DFT results

A C atom (in a molecule with no bond to the surface; bonded to H, 2 C and Zr; one of 5 alike) of intact adsorbed ZrCp(NMe2)3 on β-Si3N4(0001) with 6.0 NH2 and 6.0 NH per nm² (coverage 0.67 per nm²) was studied in r²SCAN+rVV10, where its bond length d(C-H) equals 1.08 Å, its lower end of the C–C bond-length range equals 1.41 Å, its longest C–C bond length equals 1.42 Å, its bond length d(C-Zr) equals 2.58 Å and its Δz above the uppermost heavy atom of the adsorbate-free surface equals 6.1 Å. an additional Cl atom in a-Ta₅₀Si₂₀N₃₀ (in one cell, at the most stable site, with nearby atoms Ta 2.48, Ta 2.48, Ta 2.55, N 2.75, N 2.78, N 2.81, Ta 2.89, Ta 3.04 Å away) was studied in r2SCAN (remark: a most stable site has a host atom moved to another place, and a lower one may have been missed; a learned potential made the glass), where its Bader charge QB of chlorine equals -0.74 e, its approximate partial atomic volume of chlorine equals 9.8 Å³ and its max. displacement u_max of the host atoms (reached by N) equals 4.28 Å.